First-principles data

Crystal	Method	Remark	Energy relative to the free atom (at the transition state for passing through) [eV]	Energy relative to ½ Br2 (at the transition state for passing through) [eV]	Energy relative to an adatom on the pristine sheet (at the transition state for passing through) [eV]
single Br atom with free-standing graphene containing a 21.8° tilt boundary of 5- and 7-membered rings	RPBE-D3(0) on r²SCAN+rVV10 geometries	r2SCAN+rVV10 missed the one such barrier measured; bonds of the sheet break open; partly strain, at r2SCAN+rVV10's lattice constant	9.03	10.15	9.83